DFT results

adsorbed CH₃NC(CH₃)NC on Rh(111) | optB88-vdW//rev-vdW-DF2 (remark: the same calculation in rev-vdW-DF2 missed its lab check) | formation energy (against CH4(g), NH3(g) and H2(g)): 3.82 eV
polar orthorhombic (Pca21) Hf₀.₅Zr₀.₅O₂ with C on 12.5% of the cation sites, fully relaxed (zero stress), one Hf₁₄Zr₁₄C₄O₆₄ SQS realization, single ferroelectric domain, Voigt axes 1 ∥ long lattice vector and 3 ∥ P counted from fluorite | DFT-PBEsol (remark: not checked against measurements; functionals disagree widely) | piezoelectric constant e33: -0.86 C/m²
TiN(111) with a complete O monolayer at the would-be N positions and 1/3 ML of H bound to O, Hf atom (bonded to 4 F, and to O of the surface) of intact adsorbed HfF4, surface coverage 1.08 nm⁻² | r2SCAN ΔSCF on r2SCAN+rVV10 geometries (remark: not checked against measurements; an idealized termination; less sure for a transition metal in a compound) | core-level Hf 4f7/2 binding-energy shift (relative to Hf bonded to 4 F in gaseous HfF4, after adding the adsorbate-free surface's work function): -4.15 eV | initial-state part of the Hf 4f7/2 shift (relative to Hf bonded to 4 F in gaseous HfF4, after adding the adsorbate-free surface's work function): -1.26 eV | final-state (screening) part of the Hf 4f7/2 shift (relative to Hf bonded to 4 F in gaseous HfF4, after adding the adsorbate-free surface's work function): -2.89 eV
hydroxylated monoclinic HfO2(-111), with 2.3 terminal OH and 2.3 bridging OH per nm², band of the O-H stretch of OH bonded to two Hf (the lower in wavenumber of 2 such; one mode per cell) at the reacting site after the step O-HfCl3* + H2O → O-HfCl2(OH)* + HCl (earlier: HfCl4 binds at O-H and loses Cl as HCl), 1.3 nm² cell | DFT-PBEsol (remark: such values missed their lab check in r2SCAN+rVV10; the product may have lower forms) | harmonic wavenumber: 3588 cm-1
gas-phase dissociative ionization e⁻ + SnF4(SMe2) → SnF4 + Me2S⁺ + 2 e⁻ | B2GP-PLYP-D3(BJ)//ωB97X-D3(BJ) (remark: not checked against measurements) | thermochemical threshold energy at 0 K: 9.55 eV
a-Si₃N₄ slab terminated by NH₂ (4.3 nm⁻²) and NH (4.3 nm⁻²), reaction [C8H17O3P]H* + MoCl5 → [C8H17O3P]MoCl4* + HCl at a full inhibitor layer of octylphosphonic acid (bound by OctPO3H2 + NH2* → PC8H18O3* + NH3; 4.3 per nm²), less one molecule per cell,, in-plane cell area 1.16 nm², pressure of the gas 10 Pa | transition-state theory on optB88-vdW//r2SCAN+rVV10 (remark: not checked against measurements; an unconfirmed saddle; its edge-sharing tetrahedra may be unusually reactive; one patch of a glass that a learned potential made; the reference layer relaxed to a lower form; the slab has a lower form; with estimated vibrations) | Arrhenius activation energy of the reaction from the adsorbed state (400 °C): 0.96 eV | log10 of the rate constant of the reaction from the adsorbed state in s⁻¹ (400 °C): 4.6 | log10 of the reaction probability per collision (400 °C): -7.7
gas-phase reaction Ge(iBu)4 → GeH(iBu)3 + Me2C=CH2 | ωB97M(2)//PBE0-D3(BJ) (remark: not checked against measurements) | activation enthalpy at 298 K (one step): 355.4 kJ/mol
monoclinic ZrO₂ (P2₁/c), Os_{Zr} center, total magnetization (μB): 3 for q = +1, 2 for q = 0 | DD-r2SCAN (remark: the host also self-traps holes; such values missed their lab check) | vertical emission energy if radiative (hole capture at charge 0): 2.26 eV | vertical photoionization energy (hole release from charge +1): 4.00 eV
SiCl₂* → SiCl* + Cl* step on the Si-terminated RhSi(011) slab (MnP prototype, axes b < a < c) | rev-vdW-DF2 (remark: not checked against measurements) | reaction energy (each species adsorbed separately): -0.04 eV
a-SiO₂ with a surface OH coverage of 4.1 per nm², (cyclopentadienyl)tris(dimethylamido)hafnium adsorbed on a full inhibitor layer of trimethoxy(phenyl)silane (bound by SiPh(OMe)3 + H* → SiC8H11O2* + CH4O; 2.1 per nm²), less one molecule per cell,, simulation cell cross-section 1.45 nm² | transition-state theory on rev-vdW-DF2//r2SCAN+rVV10 (remark: not checked against measurements; one patch of a glass that a learned potential made; the reference layer relaxed to a lower form; the slab has a lower form; with estimated vibrations) | Arrhenius activation energy of molecular desorption (250 °C): 0.89 eV | log10 of the rate constant of molecular desorption in s⁻¹ (150 °C): 8.5 | log10 of the rate constant of molecular desorption in s⁻¹ (250 °C): 10.5 | log10 of the rate constant of molecular desorption in s⁻¹ (350 °C): 11.9
Hf-N bond-breaking reaction in wet etching of an oxidized hafnium nitride surface (modeled as the cluster Hf(OH)₃-NHHf(OH)₃) by aqueous H₃PO₄, microsolvated by 3 additional H2O, etchant at 1 M, associative route (new group binds the metal first), not the lowest identified | PBE0-D3(BJ)/SMD//B3LYP-D4 (remark: this method missed its lab check; rough, as a constrained structure stands in for a saddle; the metal has fewer neighbors than in many solids, so may react far more easily than its film; the metal may hold too few waters; ωB97M-V's barriers on metals are below measured ones; forms with a further bridge, which can be much lower, were left out) | Gibbs energy barrier at 25 °C (largest rise from the reactants or any minimum reached first): 65.7 kJ/mol
the reaction Co(acac)* → Co* + acac* on Co/Si-terminated CoSi(100), acac: acetylacetonate | rev-vdW-DF2 (remark: the saddle has no imaginary mode on a rigid slab; the barrier may be too low, as DFT didn't follow the whole path; a much lower path may exist) | Co-O distance in the transition state (breaking bond): 2.38 Å | net Bader charge on the adsorbate in the transition state: -0.54 e | zero-point correction to the forward barrier: 0.00 eV